Rb4NaCe3O8 [R-3m] / r2SCAN+U / Rb 4p orbital occupancy per atom 5.9 / centroid of the occupied Rb 4p PDOS (EF = 0) -12.44 eV / Ce 5d orbital occupancy per atom 1.4 / centroid of the occupied Ce 5d PDOS (EF = 0) -4.06 eV / Ce 4f orbital occupancy per atom 0.9 / centroid of the occupied Ce 4f PDOS (EF = 0) -2.00 eV
CaY5In3 [P6_3/mcm] / r²SCAN / Y 4d orbital occupancy per atom 2.0 / centroid of the occupied Y 4d PDOS (EF = 0) -1.41 eV / In 5s orbital occupancy per atom 1.2 / centroid of the occupied In 5s PDOS (EF = 0) -5.65 eV / In 5p orbital occupancy per atom 2.7 / centroid of the occupied In 5p PDOS (EF = 0) -1.60 eV